First-principles data

We ran r2SCAN ΔSCF on r2SCAN+rVV10 geometries on a surface Ge atom (bonded to H and 3 Ge; 1.6 Å below the adsorbate-free surface's top heavy atom) beside reacted SiH2I2 (split into H3IO2Si (with H2O2 from the slab, with no bond to the surface), H (on Ge) and I (on Ge)) on Ge(100)-2×1 surface saturated with H–Ge–Ge–OH dimers, all oriented the same way within a row (coverage 0.78 × 10¹⁴ cm⁻²) (remark: its lab check passed, but had no case like this; a 3p hole stands in for the 3d one; other products may be lower) and found that its Ge 3d5/2 BE (vs. E_vac of the adsorbate-free surface, one-point calibration to experiment) is 33.93 eV, its Ge 3d5/2 core-level shift with respect to the substrate line is 0.08 eV, its Ge 3d5/2 CLS in the initial-state approximation, relative to the substrate peak is -0.07 eV and its final-state term of ΔE_B(Ge 3d5/2) relative to the substrate peak is 0.15 eV.